Calculated properties

tetragonal Ti2Ru4Ni2AlSi3 (I4mm) was studied in DFT-r2SCAN (remark: doubtful: the cell and its end members may not have kept one structure), where its energy of mixing ΔE_mix (reference states: TiRu2NiAl2 and TiRu2NiSi2, both in space group P4mm) equals -25.55 meV per atom.